First-principles data

We ran PBE+D3(BJ) on Al3B3N4P2 (space group P3m1) (remark: doubtful) and found that its heat of formation is -0.1 eV/atom. When TiSeTe (space group No. 187) is calculated with optB88-vdW, the heat of formation is -0.9 eV/atom. We ran DFT-LDA on MoReS2Se2 (space group No. 187) and found that its heat of formation is -0.6 eV/atom. We ran DFT (PBE) on TaSi5C5Sn (space group No. 8) and found that its heat of formation is 0.2 eV/atom. We ran r²SCAN+rVV10 on the titanium zirconium tantalum silicide Ti2ZrTaSi4 (space group No. 6) (remark: doubtful: it includes the strain energy of another functional's geometry) and found that its heat of formation is -0.8 eV/atom. When AlBNAs (space group No. 156) is calculated with r²SCAN+rVV10, the heat of formation is -0.3 eV/atom. We ran DFT (PBEsol) on Ti2CN (space group No. 166) and found that its heat of formation is -1.5 eV/atom. We ran SevenNet-0 (machine-learned potential) on the scandium gallium aluminum arsenide Sc2GaAl2As5 (space group No. 44) and found that its heat of formation is -0.6 eV/atom.